[AM05] In2AsP in #8 (remark: doubtful: it includes the strain energy of another functional's geometry): mixing energy relative to InP and InAs in the P63mc structure = 6.254 meV atom⁻¹